Calculated properties

bare TiN(100), reaction [CH3O]* + Hf(NMe2)4 → NMe2* + [CH3O]Hf(NMe2)3 (Hf(NMe2)4 = tetrakis(dimethylamido)hafnium) at a full inhibitor layer of trimethoxy(propyl)silane (bound by Si(nPr)(OMe)3 → SiC5H13O2* + CH3O*; 1.7 per nm²), 1.78 nm² cell, gas at 10 Pa
functional: transition-state theory on optB88-vdW//r²SCAN+rVV10
remark: not checked against measurements; an unconfirmed saddle; other bonds change too; with estimated vibrations
log10 of the reverse rate constant in s⁻¹ (250 °C): 4.2

clean tungsten (110) surface, reaction MoOCl4 → MoOCl3* + Cl* at a full inhibitor layer of bis(dimethylamino)dimethylsilane (bound by SiMe2(NMe2)2 → SiC4H12N* + C2H6N*; 1.3 per nm²), in-plane cell area 1.48 nm², pressure of the gas 10 Pa
functional: transition-state theory on rev-vdW-DF2//r²SCAN+rVV10
remark: not checked against measurements; from a constrained structure, not a true saddle; other bonds change too; with estimated vibrations
log10 of the reverse rate constant in s⁻¹ (400 °C): 7.0

Ru(0001) with O adatoms occupying 25% of the hcp hollow sites in a (2×2) array, reaction MoF6 → MoF5* + F*, in-plane cell area 1.01 nm², pressure of the gas 10 Pa
functional: transition-state theory on r²SCAN+rVV10
remark: this method missed its lab check on sticking probabilities; a structure isn't fully relaxed
log10 of the reverse rate constant in s⁻¹ (250 °C): 4.9